Task: estimate the LDA result for Mg2CdHgTe4 [P3m1].
Answer: formation energy -0.55 eV/atom